Simulation summary

Formula & Case & Functional & Remark & Shortest edge length of the pseudo-cubic unit cell [Å] & Length of the middle pseudocubic axis [Å] & Maximum pseudocubic lattice parameter [Å] \\
\hline
orthorhombic antipolar ZrO$_2$ (space group No. 61, Pbca) containing titanium on 6.25% of its cation sites & epitaxial constraint: polar phase (001), biaxial strain +1%, orientation of lowest energy for this phase, 1 SQS, Zr$_{30}$Ti$_2$O$_{64}$ & LDA & not checked against measurements & 4.925 & 5.045 & 5.253 \\
ZrO$_2$ in the tetragonal P42/nmc structure with Sc replacing 6.25% of the cations, charge-balanced by vacancies on 1.56% of the O sites & epitaxial constraint: polar phase (111), biaxial strain +1%, orientation of lowest energy for this phase, 1 SQS, Zr$_{30}$Sc$_2$O$_{63}$ & PBEsol & not checked against measurements & 5.086 & 5.090 & 5.186 \\
orthorhombic antipolar HfO$_2$ (space group No. 61, Pbca) containing cerium on 9.38% of its cation sites & fully relaxed, single Hf$_{29}$Ce$_3$O$_{64}$ SQS & PBEsol & - & 5.037 & 5.089 & 5.243 \\
P21/c monoclinic phase of ZrO$_2$ with Ca dopants at 3.12% of cation sites and charge-neutralizing O vacancies at 1.56% of sites & epitaxial constraint: polar phase (001), biaxial strain -2%, orientation of lowest energy for this phase, 1 SQS, Zr$_{31}$CaO$_{63}$ & LDA & not checked against measurements & 4.920 & 5.110 & 5.336 \\
monoclinic P21/c Hf$_{0.75}$Zr$_{0.25}$O$_2$ with uncompensated V_O on 1.56% of the O sites & fully relaxed, single Hf$_{24}$Zr$_8$O$_{63}$ SQS & PBEsol & not checked against measurements & 5.102 & 5.188 & 5.269 \\
vacancy-compensated Sr-doped Pca2₁ ZrO$_2$, Sr on 3.12% of cation sites and vacancies on 1.56% of O sites & epitaxial constraint: polar phase (111), biaxial strain -3%, orientation of lowest energy for this phase, 1 SQS, Zr$_{31}$SrO$_{63}$ & r2SCAN+rVV10 & not checked against measurements & 5.026 & 5.044 & 5.216 \\
orthorhombic antipolar HfO$_2$ (space group No. 61, Pbca) containing titanium on 6.25% of its cation sites & epitaxial constraint: polar phase (111), biaxial strain -1%, orientation of lowest energy for this phase, 1 SQS, Hf$_{30}$Ti$_2$O$_{64}$ & r2SCAN+rVV10 & not checked against measurements & 4.960 & 5.017 & 5.191 \\
antipolar orthorhombic (Pbca) ZrO2 with La on 6.25% of the cation sites, Ce on 3.12% of the cation sites and compensating vacancies on 1.56% of the O sites & stress-free, one quasi-random Zr29La2CeO63 cell & PBEsol & not checked against measurements & 5.067 & 5.138 & 5.277 \\
polar orthorhombic (Pca21) Hf0.5Zr0.5O2 with Y on 6.25% of the cation sites and compensating vacancies on 1.56% of the O sites & clamped to the polar phase's (001) plane at +3% biaxial strain, in its own lowest orientation, one quasi-random Hf15Zr15Y2O63 cell & PBEsol & not checked against measurements & 4.958 & 5.201 & 5.411 \\
P21/c monoclinic phase of ZrO$_2$ with Gd dopants at 6.25% of cation sites and charge-neutralizing O vacancies at 1.56% of sites & fully relaxed, single Zr$_{30}$Gd$_2$O$_{63}$ SQS & r2SCAN+rVV10 & not checked against measurements & 5.173 & 5.234 & 5.331 \\
t-Hf$_{0.5}$Zr$_{0.5}$O$_2$ (space group P42/nmc) co-doped with 6.25% Al and 3.12% Ge on cation sites plus 1.56% compensating V_O per O site & fully relaxed, single Zr$_{15}$Hf$_{14}$Al$_2$GeO$_{63}$ SQS & LDA & not checked against measurements; the tetragonal cell is distorted, and is tetragonal only on average & 5.002 & 5.017 & 5.125 \\
antipolar orthorhombic (Pbca) Hf0.5Zr0.5O2 with Ce on 6.25% of the cation sites & clamped to the polar phase's (001) plane at -1% biaxial strain, in its own lowest orientation, one quasi-random Hf15Zr15Ce2O64 cell & r2SCAN & not checked against measurements & 5.028 & 5.130 & 5.233 \\
Er-doped orthorhombic Pbcn HfO$_2$ with 6.25% of cation sites doped and charge-compensating O vacancies on 1.56% of O sites & fully relaxed, single Hf$_{30}$Er$_2$O$_{63}$ SQS & PBEsol & not checked against measurements & 4.947 & 5.204 & 5.674 \\
antipolar orthorhombic (Pbca) Hf0.5Zr0.5O2 with S on 3.12% of the anion sites & fully relaxed, single Hf$_{16}$Zr$_{16}$O$_{62}$S$_2$ SQS & r2SCAN+rVV10 & not checked against measurements & 5.040 & 5.090 & 5.281 \\
monoclinic (P21/c) HfO2 & clamped to the polar phase's (011) plane at +1% biaxial strain, in its own lowest orientation & PBEsol & not checked against measurements & 4.974 & 5.218 & 5.281 \\
P21/c monoclinic phase of Hf$_{0.5}$Zr$_{0.5}$O$_2$ with Sc dopants at 6.25% of cation sites and charge-neutralizing O vacancies at 1.56% of sites & epitaxial constraint: polar phase (001), biaxial strain -2%, orientation of lowest energy for this phase, 1 SQS, Hf$_{15}$Zr$_{15}$Sc$_2$O$_{63}$ & PBEsol & not checked against measurements & 4.933 & 5.128 & 5.364 \\
monoclinic (P21/c) Hf0.5Zr0.5O2 with Pb on 3.12% of the cation sites and compensating vacancies on 1.56% of the O sites & stress-free, one quasi-random Zr16Hf15PbO63 cell & HSE06 & not checked against measurements & 5.136 & 5.208 & 5.315 \\
t-HfO$_2$ (space group P42/nmc) co-doped with 12.5% Al and 6.25% Ce on cation sites plus 3.12% compensating V_O per O site & fully relaxed, single Hf$_{26}$Al$_4$Ce$_2$O$_{62}$ SQS & LDA & not checked against measurements; the tetragonal cell is distorted, and is tetragonal only on average & 5.004 & 5.024 & 5.129 \\
orthorhombic antipolar ZrO$_2$ (space group No. 61, Pbca) containing magnesium on 3.12% of its cation sites and charge-balancing oxygen vacancies on 1.56% of its O sites & epitaxial constraint: polar phase (001), biaxial strain 0%, orientation of lowest energy for this phase, 1 SQS, Zr$_{31}$MgO$_{63}$ & r2SCAN+rVV10 & not checked against measurements & 5.039 & 5.059 & 5.261 \\
tetragonal (P42/nmc) HfO2 with Lu on 3.12% of the cation sites and Nb on 3.12% of the cation sites & stress-free, one quasi-random Hf30LuNbO64 cell & LDA & not checked against measurements & 5.005 & 5.010 & 5.104 \\
vacancy-compensated Gd-doped Pca2₁ ZrO$_2$, Gd on 6.25% of cation sites and vacancies on 1.56% of O sites & epitaxial constraint: polar phase (111), biaxial strain -1%, orientation of lowest energy for this phase, 1 SQS, Zr$_{30}$Gd$_2$O$_{63}$ & LDA & not checked against measurements & 5.035 & 5.069 & 5.182 \\
m-phase HfO$_2$ (P21/c) with a silicon content of 6.25% of all cations & epitaxial constraint: polar phase (111), biaxial strain -3%, orientation of lowest energy for this phase, 1 SQS, Hf$_{30}$Si$_2$O$_{64}$ & LDA & not checked against measurements; the monoclinic phase is strongly distorted & 4.940 & 5.067 & 5.268 \\
m-phase HfO$_2$ (P21/c) with a cerium content of 6.25% of all cations & epitaxial constraint: polar phase (111), biaxial strain -2%, orientation of lowest energy for this phase, 1 SQS, Hf$_{30}$Ce$_2$O$_{64}$ & LDA & not checked against measurements; the monoclinic phase is strongly distorted & 4.997 & 5.116 & 5.294 \\
monoclinic (P21/c) Hf0.5Zr0.5O2 with Er on 12.5% of the cation sites and compensating vacancies on 3.12% of the O sites & stress-free, one quasi-random Hf14Zr14Er4O62 cell & PBEsol & not checked against measurements & 5.157 & 5.207 & 5.309 \\
antipolar orthorhombic (Pbca) Hf0.5Zr0.5O2 with Zn on 3.12% of the cation sites and compensating vacancies on 1.56% of the O sites & stress-free, one quasi-random Zr16Hf15ZnO63 cell & PBEsol & not checked against measurements & 5.004 & 5.071 & 5.227 \\
monoclinic (P21/c) ZrO2 with Lu on 6.25% of the cation sites and compensating vacancies on 1.56% of the O sites & clamped to the polar phase's (001) plane at +2% biaxial strain, in its own lowest orientation, one quasi-random Zr30Lu2O63 cell & LDA & not checked against measurements & 5.121 & 5.127 & 5.320 \\
P21/c monoclinic phase of HfO$_2$ with Ca dopants at 3.12% of cation sites and charge-neutralizing O vacancies at 1.56% of sites & epitaxial constraint: polar phase (111), biaxial strain -2%, orientation of lowest energy for this phase, 1 SQS, Hf$_{31}$CaO$_{63}$ & r2SCAN+rVV10 & not checked against measurements; the monoclinic phase is strongly distorted & 5.025 & 5.139 & 5.341 \\
vacancy-compensated Ca-doped Pca2₁ Hf$_{0.5}$Zr$_{0.5}$O$_2$, Ca on 3.12% of cation sites and vacancies on 1.56% of O sites & epitaxial constraint: polar phase (111), biaxial strain +2%, orientation of lowest energy for this phase, 1 SQS, Zr$_{16}$Hf$_{15}$CaO$_{63}$ & LDA & not checked against measurements & 5.046 & 5.063 & 5.238 \\
orthorhombic antipolar ZrO$_2$ (space group No. 61, Pbca) containing titanium on 12.5% of its cation sites & fully relaxed, single Zr$_{28}$Ti$_4$O$_{64}$ SQS & r2SCAN & not checked against measurements & 5.002 & 5.065 & 5.232 \\
monoclinic P21/c ZrO$_2$ with uncompensated V_O on 3.12% of the O sites & lattice-matched to the (111) plane of the polar phase at 0% biaxial strain, in its own lowest-energy orientation, Zr$_{32}$O$_{62}$ supercell & r2SCAN & not checked against measurements; the monoclinic phase is strongly distorted & 5.105 & 5.204 & 5.405 \\
monoclinic (P21/c) HfO2 with Y on 12.5% of the cation sites and F on 6.25% of the anion sites & stress-free, one quasi-random Hf28Y4O60F4 cell & LDA & not checked against measurements & 5.111 & 5.161 & 5.260 \\
Si-substituted Hf$_{0.5}$Zr$_{0.5}$O$_2$ with the tetragonal P42/nmc structure and an Si cation fraction of 6.25% & epitaxial constraint: polar phase (111), biaxial strain +3%, orientation of lowest energy for this phase, 1 SQS, Hf$_{15}$Zr$_{15}$Si$_2$O$_{64}$ & LDA & not checked against measurements; the tetragonal cell is distorted, and is tetragonal only on average & 5.022 & 5.117 & 5.164 \\